Simulation summary

formula; space group; functional; remark; magnetic moment [μB/atom]
Al2SrO4; R-3m, no. 166; r²SCAN; -; 0.00
LiRb2SbCl6; Fm-3m, no. 225; r2SCAN+rVV10; -; 0.00
K3SiS3; C2/m, no. 12; r²SCAN; -; 0.00
tetragonal HfSrO3; I4/mcm, no. 140; HSE06; -; 0.00
Pd4Au3; R-3m; r²SCAN; the magnetic order is undecided; 0.19
Al2Ge2O7; C2/c, no. 15; GGA-PBEsol; -; 0.00
BeCdSn2P4; I-4; r2SCANh; -; 0.00
GaCdPS; R3m, no. 160; HSE06+D3; -; 0.00
GdLi3I3Br3; Cm, no. 8; r2SCAN+rVV10; the magnetic order is undecided; 0.70
hexagonal BaF2; -; r²SCAN; -; 0.00
Zr2Lu2O7; C2/m, no. 12; r²SCAN; -; 0.00
YCa2O3; Immm, no. 71; r²SCAN; -; 0.00
CoBa2O4; P21/c, no. 14; r2SCAN+U; -; 0.00
Zr5YN6; C2/m, no. 12; GGA-PBEsol; -; 0.00
Pd2CoTe2; Ibam, no. 72; r²SCAN; the magnetic order is undecided; 0.00
Ga4Co3Mn; P4/mmm, no. 123; r²SCAN; -; 0.27
Rb2GeF6; P-3m1; r²SCAN; -; 0.00
antiperovskite ZnCo3N; -; r²SCAN; -; 0.71
Nb3K2Cl9; C2/m, no. 12; r2SCAN+rVV10; -; 0.00
B2 GaRh; -; r²SCAN; -; 0.00
WNdBaNaO6; F-43m, no. 216; r²SCAN; 4f moments left out; 0.00
1T-TiS2; P-3m1, no. 164; rev-vdW-DF2; -; 0.00
PdP; P63/mmc, no. 194; r²SCAN; -; 0.00
Ag8Ge4OSe4S7; P1, no. 1; r2SCANh; -; 0.00
β-Zr2O9P2; -; r²SCAN; -; 0.00
HfBiSrKO6; F-43m, no. 216; r²SCAN; -; 0.00
TaLiO2; P63/mmc, no. 194; r2SCAN+U; -; 0.00
ordered Ag2In0.125Al0.875BO4; I-4, no. 82; HSE06; -; 0.00
Cd2CaO3; P-3m1, no. 164; r²SCAN; -; 0.00
Cr2F5; C2/c; r2SCAN+U; -; 0.00
Mo3N2; R-3m, no. 166; r2SCAN+rVV10; -; 0.00
Tb2Se3; Pnma; r2SCAN+rVV10; 4f moments left out; 0.00